reaction acac* → CH3C(CH)O* + CH3CO* on Co/Si-terminated CoSi2(110), acac: acetylacetonate / rev-vdW-DF2 / stretched C–C distance of the dissociating bond in the transition state 2.16 Å / abs(ν_imag) at the TS, rigid slab 145 1/cm / net adsorbate charge at the transition state from Bader analysis -1.97 e / zero-point energy contribution to the forward activation barrier -0.06 eV